DFT results

1. AlNO2Zn2 (space group Cmc21), Al-site Ga, 1 in 6: r2SCAN substitution energy 2.40 eV
2. C3GeHf4 (space group P63/mmc): r²SCAN-L density of states N(E) averaged over approximately EF ± 0.4 eV 0.215 states/eV per atom
3. Fe2P2U (space group I4/mmm): r2SCAN (remark: doubtful) mean atomic volume 14.3 A^3/atom
4. In7P6Sb (space group Cm): HSE06 theoretical ε(lowest unoccupied) − ε(highest occupied) 0.080 eV
5. N2SeTh2 (space group P-3m1), (11-20) surface, 8.0 Å film: PBEsol ionisation energy 3.94 eV
6. Hg2S7SeZn6 (space group Cm), close pair: TM theoretical widest band gap in the vicinity of the Fermi level 1.149 eV, theoretical ε(lowest unoccupied) − ε(highest occupied) 1.149 eV
7. C4GaTi8 (space group I4/m), neutral native C interstitial, 26-atom cell: HLE17 density of states N(E) averaged over approximately EF ± 0.4 eV 0.669 states/eV per atom
8. Pt3Rh (space group I4/mmm), (100) surface, 7.8 Å film: WC electron work function 5.55 eV